* InAlGa2P4 (Cm): DFT (r2SCAN) computed E_g 1.58 eV
* Ta2W3 (Fmmm), -2% uniaxial strain along [100]: DFT (PBEsol) lattice constant a 3.116 Å, unit cell dimension b 4.585 Å, unit-cell parameter c 22.76 Å, density 18.66 g/cc, mean distance to the closest neighbouring atom 2.725 Å, shortest center-to-vertex distance in the Ta coordination polyhedron 2.767 Å
* Sn5Ge3 (Cm): DFT (r2SCAN) DOS within ~0.2 eV of E_F 0.048 states/eV per atom
* CoAuSn8 (C222), -3% uniaxial strain along [100], other dimensions held: LDA (VWN) DOS within ~0.2 eV of E_F 0.389 states/eV per atom
* Bi4S3Te3 (C2/m): r2SCAN+rVV10 ΔE_f -0.33 eV atom⁻¹
* cubic strontium stannate (Pm-3m): r2SCAN+rVV10 computed E_g 2.21 eV; vs lab value: SrSnO3 (perovskite, Pnma): optical gap 4.06 eV
* ZnHfO3 (R3c), +1% biaxial strain in the (11-20) plane: DFT (PBEsol) hole effective mass m_h* harmonically averaged over directions 2.048 m_e
* NiAl2 (I4/mmm), +1% biaxial strain in the (001) plane: DFT (PBEsol) lattice constant a 3.174 Å, unit-cell parameter c 7.904 Å, density 4.699 g/cc, mean distance to the closest neighbouring atom 2.528 Å, shortest center-to-vertex distance in the Al coordination polyhedron 2.507 Å, longest Al bond length in the first coordination shell 2.699 Å
* Mg3Zn5O8 (Pm): MACE-MPA-0+D3(BJ) (machine-learned potential) volume per atom 12.0 Å3/atom
* tantala (Cmmm), +2% biaxial strain in the (100) plane, other dimensions held: DFT (PBE) (remark: doubtful) electron effective mass 0.43 m_e
* PtFe5 (P-3m1): DFT (PBEsol) volume per atom 12.3 Å3/atom
* Mn4Zr2Si5 (Ibam): DFT (PBE) maximum site-projected spin moment 1.970 Bohr magnetons
* GeSi7C8 (P3m1), +2% uniaxial strain along [0001]: GFN1-xTB (tight binding) hole effective mass m_h* harmonically averaged over directions 0.956 m_e, strain-induced change in total energy 5.727 meV/atom, uniaxial stress σ (positive in tension) 7.999 GPa
* CaSrTi2O6 (Amm2), -3% biaxial strain in the (001) plane: DFT-LDA volume per atom 10.9 Å3/atom
* Sn5C4Ge (P3m1): DFT (PBEsol) ΔE_f 0.76 eV atom⁻¹
* YScN2 (P4/mmm), +2% uniaxial strain along [110]: DFT-LDA (remark: without LO-TO splitting) top zone-centre optical mode 540 cm⁻¹
* niobium mononitride (P6_3mc): revPBE ΔE_f -0.84 eV atom⁻¹; vs lab value: NbN (phase not stated): formation enthalpy -236.4 kJ/mol (298.15 K)
* LiMgH2 (P4/mmm), at 10 GPa: WC DOS within ~0.2 eV of E_F 0.202 states/eV per atom, mean Fermi speed 6.626 10⁵ m/s
* InAlGa2As2Bi2 (Pm), on the lattice of InAlGa2As2Sb2: DFT (PBEsol) computed E_g 0.00 eV
* PbGe (P6_3mc): DFT (r2SCAN) lattice constant a 4.468 Å, unit-cell parameter c 7.356 Å, density 7.307 g/cc, mean distance to the closest neighbouring atom 2.739 Å, shortest center-to-vertex distance in the Pb coordination polyhedron 2.739 Å, longest Pb bond length in the first coordination shell 2.757 Å
* ZrTaF6 (I4/mmm): MACE-MPA-0 (machine-learned potential) volume per atom 19.0 Å3/atom
* rock salt cadmium(II) oxide: DFT (PBEsol) maximum zone-centre vibrational frequency of the computational cell 431.6 cm⁻¹
* α-quartz silicon dioxide, at 3 GPa: HSE06@PBE computed E_g 8.11 eV; vs lab value: SiO2 (α-quartz, P3121) at ambient pressure: band gap 8.9 eV
* InB2N3 (C2/m): rev-vdW-DF2 volume per atom 10.3 Å3/atom
* Ag3Bi2SbS6 (P-3m1): RPBE+D3 computed E_g 0.30 eV
* Nb8CN7 (C2/m), +1% uniaxial strain along [100], other dimensions held: DFT (r2SCAN) mean distance to the closest neighbouring atom 2.210 Å, shortest center-to-vertex distance in the Nb coordination polyhedron 2.205 Å, longest Nb bond length in the first coordination shell 2.232 Å
* B2 ScRu (Pm-3m), -1.5% uniaxial strain along [110]: DFT (PBE) (remark: without LO-TO splitting) top zone-centre optical mode 214 cm⁻¹
* rock salt rubidium fluoride: PBE+D3(BJ) Voigt-Reuss-Hill Poisson ratio ν_VRH 0.280, polycrystalline longitudinal elastic wave velocity v_l 3.479 km/s, polycrystalline shear wave velocity 1.923 km/s, Debye temperature from elastic constants 224.1 K; vs lab value: Poisson's ratio 0.299 (NaCl structure, polycrystal, 298 K, Voigt-Reuss-Hill average of single-crystal constants, from single-crystal elastic constants), longitudinal speed of sound 3.42 km/s (rock salt, polycrystal), transverse speed of sound 1.82 km/s (rock salt, polycrystal), Debye temperature 215.1 K (rock salt, single crystal, 295 K, from elastic constants, Hill average of room-temperature elastic constants, ultrasonic pulse)
* sodium tetraiodoaluminate, nanosheet: hybrid DFT (HSE06) computed E_g 2.61 eV
* IrAgCuAl9 (P4mm), +2.25% biaxial strain in the (001) plane: rSCAN DOS within ~0.4 eV of E_F 0.329 states/eV per atom
* CuBiSbCl (P3m1): DFT-LDA volume per atom 28.5 Å3/atom
* AlVGe2 (R3m), at 10 GPa: DFT (PBEsol) lattice constant a 3.880 Å, unit-cell parameter c 14.97 Å, density 5.697 g/cc, mean distance to the closest neighbouring atom 2.437 Å, shortest center-to-vertex distance in the V coordination polyhedron 2.463 Å, longest V bond length in the first coordination shell 2.638 Å